According to PBEsol, the Mg$_{2}$ZnO$_{3}$(0 0 1) surface (C2/m, monoclinic) (11.3 Å slab) has an average nearest-neighbor distance of 2.039 Å, an extent of the slab's atomic coordinates along the surface normal of 10.35 Å and a shortest interatomic distance of 1.957 Å.

At the PBE level, the rutile-type VF$_{2}$(0 0 1) surface (8.2 Å slab) shows an average nearest-neighbor distance of 2.044 Å, an extent of the slab's atomic coordinates along the surface normal of 6.416 Å and a shortest interatomic distance of 2.018 Å.

At the PBE level, the Hf$_{4}$CN(0 1 0) surface (Cmmm, orthorhombic) (3.8 Å slab) shows an average nearest-neighbor distance of 2.221 Å, an extent of the slab's atomic coordinates along the surface normal of 2.925 Å and a shortest interatomic distance of 2.208 Å.

According to PBEsol, the CdHgSeTe(11$\bar{2}$0) surface (R3m, rhombohedral) (4.5 Å slab) has an average nearest-neighbor distance of 2.626 Å, an extent of the slab's atomic coordinates along the surface normal of 2.953 Å and a shortest interatomic distance of 2.579 Å.